{"compound": "a-Sb0.39Te0.39As0.22", "method": "r2SCAN+rVV10", "remark": "a learned potential made the glass; this method failed its lab check; its conductivities tend to be low", "Allen-Feldman thermal conductivity at 300 K [W/(m·K)]": 0.158, "heat diffusivity at 300 K [mm²/s]": 0.128}
{"compound": "a-Ta0.61Ge0.39O2.3", "method": "r2SCAN+rVV10", "remark": "a learned potential made the glass; this method failed its lab check; its conductivities tend to be low", "Allen-Feldman thermal conductivity at 300 K [W/(m·K)]": 0.599, "heat diffusivity at 300 K [mm²/s]": 0.290}
{"compound": "a-Te0.4Si0.34Ge0.26", "method": "r2SCAN+rVV10", "remark": "a learned potential made the glass; this method failed its lab check; its conductivities tend to be low", "Allen-Feldman thermal conductivity at 300 K [W/(m·K)]": 0.162, "heat diffusivity at 300 K [mm²/s]": 0.124}
{"compound": "a-Si0.56Al0.3P0.14O1.92", "method": "r2SCAN+rVV10", "remark": "a learned potential made the glass; this method failed its lab check; its conductivities tend to be low", "Allen-Feldman thermal conductivity at 300 K [W/(m·K)]": 0.899, "heat diffusivity at 300 K [mm²/s]": 0.514}
{"compound": "glassy Zr–Si–Sr–O (26.1 at.% Zr, 5.2 at.% Si, 3.1 at.% Sr and 65.6 at.% O)", "method": "r2SCAN+rVV10", "remark": "a learned potential made the glass; this method failed its lab check; its conductivities tend to be low", "Allen-Feldman thermal conductivity at 300 K [W/(m·K)]": 0.922, "heat diffusivity at 300 K [mm²/s]": 0.386}
{"compound": "a-InSnOx (In:Sn = 77:23)", "method": "r2SCAN+rVV10", "remark": "a learned potential made the glass; this method failed its lab check; its conductivities tend to be low", "Allen-Feldman thermal conductivity at 300 K [W/(m·K)]": 0.772, "heat diffusivity at 300 K [mm²/s]": 0.314}
{"compound": "a-Si0.5B0.31Ti0.19O1.85", "method": "r2SCAN+rVV10", "remark": "a learned potential made the glass; this method failed its lab check; its conductivities tend to be low", "Allen-Feldman thermal conductivity at 300 K [W/(m·K)]": 0.734, "heat diffusivity at 300 K [mm²/s]": 0.415}
{"compound": "glassy In–Ga–Sn–Zn–O (15.6 at.% In, 10.2 at.% Ga, 9 at.% Sn, 4.3 at.% Zn and 60.9 at.% O)", "method": "r2SCAN+rVV10", "remark": "a learned potential made the glass; this method failed its lab check; its conductivities tend to be low", "Allen-Feldman thermal conductivity at 300 K [W/(m·K)]": 0.815, "heat diffusivity at 300 K [mm²/s]": 0.321}
{"compound": "a-Si0.52Ge0.34Al0.14O1.93", "method": "r2SCAN+rVV10", "remark": "a learned potential made the glass; this method failed its lab check; its conductivities tend to be low", "Allen-Feldman thermal conductivity at 300 K [W/(m·K)]": 0.736, "heat diffusivity at 300 K [mm²/s]": 0.407}
{"compound": "a-Al0.69Ba0.17Hf0.14O1.49", "method": "r2SCAN+rVV10", "remark": "a learned potential made the glass; this method failed its lab check; its conductivities tend to be low", "Allen-Feldman thermal conductivity at 300 K [W/(m·K)]": 0.782, "heat diffusivity at 300 K [mm²/s]": 0.369}
{"compound": "a-Si0.53Mg0.47O1.53", "method": "r2SCAN+rVV10", "remark": "a learned potential made the glass; this method failed its lab check; its conductivities tend to be low", "Allen-Feldman thermal conductivity at 300 K [W/(m·K)]": 1.07, "heat diffusivity at 300 K [mm²/s]": 0.494}
{"compound": "a-Se0.36As0.32Ge0.32", "method": "r2SCAN+rVV10", "remark": "a learned potential made the glass; this method failed its lab check; its conductivities tend to be low", "Allen-Feldman thermal conductivity at 300 K [W/(m·K)]": 0.184, "heat diffusivity at 300 K [mm²/s]": 0.126}
{"compound": "amorphous B67Si24N9 at 2.292 g/cm³", "method": "r2SCAN+rVV10", "remark": "a learned potential made the glass; this method failed its lab check; its conductivities tend to be low", "Allen-Feldman thermal conductivity at 300 K [W/(m·K)]": 0.990, "heat diffusivity at 300 K [mm²/s]": 0.449}
{"compound": "a-Te0.63As0.37", "method": "r2SCAN+rVV10", "remark": "a learned potential made the glass; this method failed its lab check; its conductivities tend to be low", "Allen-Feldman thermal conductivity at 300 K [W/(m·K)]": 0.129, "heat diffusivity at 300 K [mm²/s]": 0.107}
{"compound": "a-Ge0.29Sn0.27In0.23Zn0.21O1.68", "method": "r2SCAN+rVV10", "remark": "a learned potential made the glass; this method failed its lab check; its conductivities tend to be low", "Allen-Feldman thermal conductivity at 300 K [W/(m·K)]": 0.709, "heat diffusivity at 300 K [mm²/s]": 0.289}
{"compound": "a-Zn0.54In0.31Al0.15O1.23", "method": "r2SCAN+rVV10", "remark": "a learned potential made the glass; this method failed its lab check; its conductivities tend to be low", "Allen-Feldman thermal conductivity at 300 K [W/(m·K)]": 0.739, "heat diffusivity at 300 K [mm²/s]": 0.287}